DFT-PBEsol run on AlIn2As3 [P-3m1] (remark: without LO-TO splitting) finished: maximum zone-center phonon frequency (no LO-TO splitting) = 225 cm⁻¹
PET-MAD-S 1.6+D3(BJ) (machine-learned potential) run on IrSeF [P3m1] finished: bulk modulus = 55 GPa